formula & symmetry & case & theory & average DOS within approximately ±0.2 eV of the Fermi level [states/eV per atom] & spin polarisation near the Fermi level [%] & maximum site-projected spin moment [Bohr magnetons] \\
\hline
intermetallic Fe5Co4Pd & No. 83 & (110) surface, film thickness 9.0 Å & HSE & 0.211 & -5.56 & 3.518 \\